## Li₃PtAl (R3m, No. 160)
r²SCAN results
net magnetic moment: 0.00 μB per atom

## MgAl₂GeO₆ (Imma, No. 74)
HSE06 results
net magnetic moment: 0.00 μB per atom

## TlScW₂O₈ (P3̄m1, No. 164)
r²SCAN+rVV10 results
net magnetic moment: 0.00 μB per atom

## Ho₅Tm₃Ir₂In₂ (F4̄3m, No. 216)
r²SCAN results
remark: 4f moments left out
net magnetic moment: 0.00 μB per atom

## Li₂Ta₇C₆N₂ (P3̄m1, No. 164)
r²SCAN results
net magnetic moment: 0.00 μB per atom

## ordered In₀.₅Al₀.₅O (R3̄m, No. 166)
r²SCANh results
net magnetic moment: 0.00 μB per atom

## YAlS3 (C2/c)
r²SCAN+rVV10 results
net magnetic moment: 0.00 μB per atom

## ordered NiGe₀.₄Si₀.₆ (P2₁/c, No. 14)
r²SCAN results
net magnetic moment: 0.00 μB per atom

## Sc3ZrN4 (Cmmm)
r²SCAN+rVV10 results
net magnetic moment: 0.00 μB per atom

## double perovskite Ba2MgWO6 (Fm-3m)
r²SCAN results
net magnetic moment: 0.00 μB per atom

## Cs2AuGa7 (R-3m)
r²SCAN+rVV10 results
net magnetic moment: 0.00 μB per atom

## Mg6Ga2O9 (P-31m)
HSE06 results
net magnetic moment: 0.00 μB per atom

## Rb₃AuSe₂ (R3̄c, No. 167)
r²SCAN+rVV10 results
net magnetic moment: 0.00 μB per atom

## ordered TaIrGe₀.₅Si₀.₅ (P4̄m2, No. 115)
r²SCAN results
net magnetic moment: 0.00 μB per atom

## Cu₁₇S₈ (P1̄, No. 2)
r²SCAN results
net magnetic moment: 0.00 μB per atom

## ZnGeO₃ (C2/c, No. 15)
HSE06 results
net magnetic moment: 0.00 μB per atom

## Ra₃Ta₄O₁₂ (Im3̄m, No. 229)
r²SCAN results
net magnetic moment: 0.00 μB per atom

## Li₂Hg₃Cd₆GeTe₄Se₈ (P222, No. 16)
r²SCAN+rVV10 results
net magnetic moment: 0.00 μB per atom

## CsHf₁₂In₃Bi₃ (C2/m, No. 12)
r²SCAN+rVV10 results
net magnetic moment: 0.00 μB per atom

## Al2SnSi2O8 (P-3)
r²SCAN results
net magnetic moment: 0.00 μB per atom

## V5W4S (Amm2)
PBEsol results
net magnetic moment: 0.00 μB per atom

## B5AsP4 (I-4)
r²SCAN+rVV10 results
net magnetic moment: 0.00 μB per atom

## Zr₁₂PdC₈Sb₈ (R3̄m, No. 166)
r²SCAN results
net magnetic moment: 0.00 μB per atom

## Cu₃TaSe₂S₂ (Pmn2₁, No. 31)
r²SCAN results
net magnetic moment: 0.00 μB per atom